First-principles data

polar orthorhombic (Pca21) HfO₂ with Sb on 18.8% of the cation sites and compensating vacancies on 4.69% of the O sites, stress-free, one quasi-random Hf26Sb6O61 cell, uniform polarization reversal with oxygen crossing the cation planes, through Pbcm by r²SCAN (remark: not checked against measurements) => polarization reversal barrier 194.5 meV per formula unit, energy difference between the reversed and initial states at fixed dopant positions 62.9 meV per formula unit, switched charge density along c divided by two (Ps) 76.2 μC/cm2
polar orthorhombic (Pca21) ZrO₂ with Sr on 3.12% of the cation sites and compensating vacancies on 1.56% of the O sites, (001) film at -1% biaxial strain, one quasi-random Zr31SrO63 cell, uniform polarization reversal through the tetragonal structure by GGA-PBEsol (remark: not checked against measurements) => polarization reversal barrier 38.0 meV per formula unit, energy difference between the reversed and initial states at fixed dopant positions 25.6 meV per formula unit, switched charge density along c divided by two (Ps) 51.7 μC/cm2
polar orthorhombic (Pca21) ZrO2 with Te on 6.25% of the cation sites, stress-free, one quasi-random Zr30Te2O64 cell, lowest unconstrained path found for polarization reversal in 32 formula units by GGA-PBEsol (remark: not checked against measurements) => polarization reversal barrier 48.9 meV per formula unit
wz-GaN with Sc on 16.7% of all cation sites, added plane by plane to adjacent (0001) layers, stress-free, Ga40Sc8N48 cell, lowest unconstrained path found for polarization reversal in 48 formula units by r²SCAN (remark: not checked against measurements) => polarization reversal barrier 92.6 meV per formula unit
HfO₂, polar orthorhombic phase (Pca21), (001) film at +1% biaxial strain, lowest unconstrained path found for polarization reversal in 32 formula units by LDA (remark: not checked against measurements) => polarization reversal barrier 37.9 meV per formula unit
polar o-Hf₀.₅Zr₀.₅O₂ co-doped with cation-site Al (3.12%) and anion-site F (1.56%), stress-free, one quasi-random Zr16Hf15AlO63F cell, lowest unconstrained path found for polarization reversal in 32 formula units by HSE06 on r2SCAN+rVV10 geometries (remark: not checked against measurements) => polarization reversal barrier 44.5 meV per formula unit
polar orthorhombic (Pca21) HfO2 with Al on 12.5% of the cation sites, Ti on 6.25% of the cation sites and compensating vacancies on 3.12% of the O sites, stress-free, one quasi-random Hf26Al4Ti2O62 cell, uniform polarization reversal through the tetragonal structure by GGA-PBEsol (remark: not checked against measurements; the polar phase is strongly distorted; includes an atom's hop to another site; the tetragonal structure is distorted) => polarization reversal barrier 22.2 meV per formula unit, energy difference between the reversed and initial states at fixed dopant positions 3.9 meV per formula unit, switched charge density along c divided by two (Ps) 33.3 μC/cm2
In-doped wurtzite GaN with In on 50% of cation sites, stress-free, one quasi-random Ga24In24N48 cell, lowest unconstrained path found for polarization reversal in 48 formula units by r2SCAN+rVV10 (remark: not checked against measurements) => polarization reversal barrier 103.0 meV per formula unit
polar orthorhombic (Pca21) HfO2 with Zr on 25% of the cation sites, with the dopants filling adjacent cation planes in turn, normal to the polar phase's a axis, stress-free, Hf24Zr8O64 cell, lowest unconstrained path found for polarization reversal in 32 formula units by LDA (remark: not checked against measurements) => polarization reversal barrier 56.1 meV per formula unit
polar orthorhombic (Pca21) HfO2 with Sn on 6.25% of the cation sites and uncompensated vacancies on 1.56% of the O sites, stress-free, one quasi-random Hf30Sn2O63 cell, uniform polarization reversal through the tetragonal structure by r2SCAN+rVV10 (remark: not checked against measurements; the tetragonal structure is distorted) => polarization reversal barrier 73.6 meV per formula unit, energy difference between the reversed and initial states at fixed dopant positions 29.3 meV per formula unit, switched charge density along c divided by two (Ps) 49.1 μC/cm2
Hf₀.₅Zr₀.₅O₂:Si (polar orthorhombic, Pca2_1) with Si on 3.12% of cation sites and 1.56% of O sites vacant, the vacancies uncompensated, stress-free, one quasi-random Zr16Hf15SiO63 cell, uniform polarization reversal with oxygen crossing the cation planes, through Pbcm by r²SCAN (remark: not checked against measurements) => polarization reversal barrier 153.4 meV per formula unit, energy difference between the reversed and initial states at fixed dopant positions 8.4 meV per formula unit, switched charge density along c divided by two (Ps) 71.2 μC/cm2
polar orthorhombic (Pca21) ZrO2 with Ti on 6.25% of the cation sites, (001) film at -3% biaxial strain, one quasi-random Zr30Ti2O64 cell, uniform polarization reversal with oxygen crossing the cation planes, through Pbcm by r2SCAN+rVV10 (remark: not checked against measurements) => polarization reversal barrier 80.9 meV per formula unit, energy difference between the reversed and initial states at fixed dopant positions 0.2 meV per formula unit, switched charge density along c divided by two (Ps) 63.0 μC/cm2